1. bilayer of ZrSSe (Se-Zr-S from the bottom) on ZrSSe (S-Zr-Se from the bottom) sliding from AbC AbC to AbC BcA stacking, stacking order: bottom → top, anions: uppercase: LDA (remark: not checked against measurements; the LDA lacks long-range dispersion) interlayer binding energy for AbC AbC stacking 15.28 meV Å⁻²
2. bilayer of MoSiGeN4 (N-Si-N-Mo-N-Ge-N from the bottom) sliding from AbBcBbA BcCaCcB to AbBcBbA CaAbAaC stacking, stacking order: bottom → top, anions: uppercase: LDA (remark: not checked against measurements; the LDA lacks long-range dispersion) interlayer binding energy (in AbBcBbA CaAbAaC stacking) 9.98 meV/Å²
3. HfSSe (Se-Hf-S from the bottom) on HfSe₂ bilayer sliding from AbC AbC to AbC BcA stacking, sites labeled bottom to top, uppercase for anions and lowercase for cations, strained to the same lattice parameter: rev-vdW-DF2 (remark: not checked against measurements; sensitive to the choice of valence shells) interlayer binding energy for AbC AbC stacking 20.10 meV Å⁻², Eb for sliding from AbC AbC stacking 34.40 meV per unit cell, energy barrier per unit area for interlayer sliding away from AbC AbC stacking 2.897 meV Å⁻², barrier to interlayer sliding from the AbC BcA stacking order 3.16 meV per unit cell, ideal interlayer shear strength for sliding from AbC AbC stacking 535 MPa
4. 3L GaSe (AbbA/CaaC/AbbA), stacking order: bottom → top, anions: uppercase: optB86b-vdW (remark: not checked against measurements; sensitive to the choice of valence shells) interlayer binding energy per unit area per interface 18.70 meV Å⁻²
5. antiparallel bilayer of H-WTe2 on SnS2 sliding from AbC AcA to AbC BaB stacking, sites labeled bottom to top, uppercase for anions and lowercase for cations, strained to the same lattice parameter: LDA (remark: not checked against measurements; rough, as the gap is nearly or fully closed; the LDA lacks long-range dispersion) interlayer binding energy (in AbC AcA stacking) 14.56 meV/Å²
6. GaSe monolayer supported on a polar α-In₂Se₃-like Ga₂Se₃ monolayer, (1×1) on (1×1), polar sheet strained to be commensurate, its out-of-plane polarisation away from the GaSe stacked on its six-fold coordinated side: rev-vdW-DF2 (remark: not checked against measurements; sensitive to the choice of valence shells) interlayer binding energy 17.01 meV Å⁻², distance from the top atomic plane of the lower layer to the bottom atomic plane of the upper layer 3.110 Å
7. monolayer boron phosphide on a polar monolayer of α-In2Se3-type Ga2S3, 2×2 on √3×√3 cells, rotated by 30°, the polar layer strained to fit, the polar layer's dipole away from boron phosphide, which lies on its sixfold side: rev-vdW-DF2 (remark: not checked against measurements; rough, as the gap is nearly or fully closed; this method probably binds layers somewhat too strongly) interlayer binding energy 15.93 meV Å⁻²
8. a bilayer of GaSe-type Ga2SeTe (Te-Ga-Ga-Se from the bottom) on SnSe2 sliding from AbC AbbA to AbC BccB stacking, sites lettered from the bottom, anions in capitals, strained to a common lattice: LDA (remark: not checked against measurements; rough, as the gap is nearly or fully closed; the LDA lacks long-range dispersion) interlayer binding energy (in AbC AbbA stacking) 12.75 meV/Å²
9. AbA CaC AcA CbC BcB polytype of 5-layer WS₂, stacking order: bottom → top, anions: uppercase: rev-vdW-DF2 (remark: not checked against measurements; this method probably binds layers somewhat too strongly) interlayer binding energy per unit area per interface 22.71 meV Å⁻²
10. 1L-InSe on polar 1L α-In₂Se₃, 1×1 InSe on the tetrahedral side of a 1×1 polar layer strained to match, P toward InSe: rev-vdW-DF2 (remark: not checked against measurements; sensitive to the choice of valence shells) interlayer binding energy 16.14 meV Å⁻², distance from the top atomic plane of the lower layer to the bottom atomic plane of the upper layer 2.950 Å
11. monolayer GaSe-type AlSe on a polar monolayer of CuInP2Se6, √3×√3 on 1×1 cells, rotated by 30°, the polar layer strained to fit, the polar layer's dipole away from GaSe-type AlSe, which lies on its side without the Cu: r2SCAN+rVV10 (remark: not checked against measurements) interlayer binding energy 14.78 meV Å⁻², distance from the top atomic plane of the lower layer to the bottom atomic plane of the upper layer 3.350 Å, electrostatic potential difference (top vacuum minus bottom vacuum) -0.329 V, electron transfer from the polar layer to GaSe-type AlSe -0.88 ×10¹² cm⁻²
12. 3-layer MoSe₂ with AbA BaB AbA stacking, stacking order: bottom → top, anions: uppercase: rev-vdW-DF2 (remark: not checked against measurements; sensitive to the choice of valence shells) interlayer binding energy per unit area per interface 22.97 meV Å⁻²
13. antiparallel CdI₂-type bilayer of PbCl₂ shearing from AbC AcB into AbC BaC stacking, stacking order: bottom → top, anions: uppercase: optB86b-vdW (remark: not checked against measurements; this method probably binds layers somewhat too strongly) interlayer binding energy 14.08 meV Å⁻², activation energy for interlayer sliding 27.08 meV per unit cell, sliding barrier per area ΔE/A 1.702 meV Å⁻²
14. 6-layer stack of BN in Ab Bc Ca Ab Bc Ab stacking, stacking order: bottom → top, anions: uppercase: optB86b-vdW (remark: not checked against measurements; this method probably binds layers somewhat too strongly) interlayer binding energy per unit area per interface 25.64 meV Å⁻²
15. parallel-stacked 3-layer WSe₂ with an AbA BcB AbA sequence, stacking order: bottom → top, anions: uppercase: rev-vdW-DF2 (remark: not checked against measurements; sensitive to the choice of valence shells) interlayer binding energy per unit area per interface 22.40 meV Å⁻²
16. a bilayer of ZrSSe (Se-Zr-S from the bottom) on ZrSe2 sliding from AbC AbC to AbC BcA stacking, sites lettered from the bottom, anions in capitals, strained to a common lattice: optB86b-vdW (remark: not checked against measurements; sensitive to the choice of valence shells) interlayer binding energy for AbC AbC stacking 23.33 meV Å⁻², Eb for sliding from AbC AbC stacking 39.15 meV per unit cell, energy barrier per unit area for interlayer sliding away from AbC AbC stacking 3.241 meV Å⁻², barrier to interlayer sliding from the AbC BcA stacking order 2.37 meV per unit cell, ideal interlayer shear strength for sliding from AbC AbC stacking 575 MPa
17. stack of MoS2, WS2 and WS2 (bottom to top) in AbA BcB CbC stacking, sites labeled bottom to top, uppercase for anions and lowercase for cations, strained to the same lattice parameter: rev-vdW-DF2 (remark: not checked against measurements; this method probably binds layers somewhat too strongly) interlayer binding energy per unit area per interface 22.60 meV Å⁻²
18. bilayer of GaSe-type Ga2SSe (Se-Ga-Ga-S from the bottom) on HfS2 sliding from AbC AbbA to AbC BccB stacking, sites labeled bottom to top, uppercase for anions and lowercase for cations, strained to the same lattice parameter: LDA (remark: not checked against measurements; the LDA lacks long-range dispersion) interlayer binding energy (in AbC AbbA stacking) 10.94 meV/Å²
19. bilayer of SnSSe (S-Sn-Se from the bottom) on SnSSe (Se-Sn-S from the bottom) sliding from AcB CbA to AcB AcB stacking, stacking order: bottom → top, anions: uppercase: rev-vdW-DF2 (remark: not checked against measurements; sensitive to the choice of valence shells) interlayer binding energy (in AcB AcB stacking) 17.88 meV/Å², sliding barrier (out of AcB AcB stacking) 36.24 meV per unit cell, sliding barrier per area (out of AcB AcB stacking) 2.963 meV/Å², sliding barrier (out of AcB CbA stacking) 8.66 meV per unit cell, peak interlayer shear stress (out of AcB AcB stacking) 572 MPa
20. parallel MgBr₂ (top)/ZrSe₂ (bottom) bilayer along the AbC AbC → AbC BcA sliding path, sites labeled bottom to top, uppercase for anions and lowercase for cations, strained to the same lattice parameter: LDA (remark: not checked against measurements; the LDA lacks long-range dispersion) interlayer binding energy for AbC AbC stacking 9.42 meV Å⁻²
21. 4 layers of GaS stacked AbbA BccB CbbC BccB (anion sites in capitals), stacking order: bottom → top, anions: uppercase: LDA (remark: not checked against measurements; the LDA lacks long-range dispersion) interlayer binding energy per unit area per interface 8.46 meV Å⁻²
22. MgBr₂ bilayer with antiparallel layers shifting laterally from AbC AcB to AbC BaC stacking order, stacking order: bottom → top, anions: uppercase: optB86b-vdW (remark: not checked against measurements; sensitive to the choice of valence shells) interlayer binding energy 15.81 meV Å⁻², activation energy for interlayer sliding 11.17 meV per unit cell, sliding barrier per area ΔE/A 0.881 meV Å⁻², τ_max for interlayer sliding 201 MPa
23. AbbA BaaB AbbA-stacked 3-layer InSe, stacking order: bottom → top, anions: uppercase: optB86b-vdW (remark: not checked against measurements; sensitive to the choice of valence shells) interlayer binding energy per unit area per interface 18.51 meV Å⁻²